DFT results

formula; space group; method; mh* (13° from c) [m_e]; m*h (26° off [110]) [m_e]; m*h (28° off [1−10]) [m_e]
AuSe2Br6; P-1; r2SCAN+rVV10; 0.86; 1.3; 11